First-principles data

MoO$_{2}$Cl$_{2}$ adsorbed on the Mo(321) surface precovered with 7.2 × 10^14 CO/cm², periodic surface cell of 1.11 square nanometres by r2SCAN+rVV10//rev-vdW-DF2 (remark: the same calculation in rev-vdW-DF2 missed its lab check on clean surfaces; the layer rearranges into a higher form than its reference, and a lower one may exist; it may split as it lands; an adsorbed state may be short-lived) -> change in adsorption energy from the clean surface (positive if weaker) 2.06 eV
SiH$_{3}$SiH$_{2}$ on Me-amd-precovered Ru(0001) (3.1 Me-amd/nm²), 1.59 nm² cell, Me-amd: N,N'-dimethylacetamidinate by r2SCAN+rVV10//rev-vdW-DF2 (remark: the same calculation in rev-vdW-DF2 missed its lab check on clean surfaces; an adsorbate has partly split; an adsorbed state may be short-lived; the clean surface's cell may differ in width) -> change in adsorption energy from the clean surface (positive if weaker) 1.47 eV
HCHO(ads) on Rh(111) with an initial acetylacetonate coverage of 1.9 per nm², 1.57 nm² cell, acac: acetylacetonate by optB88-vdW//rev-vdW-DF2 (remark: the same calculation in rev-vdW-DF2 missed its lab check on clean surfaces; the clean surface's cell may differ in width) -> change in adsorption energy from the clean surface (positive if weaker) -0.03 eV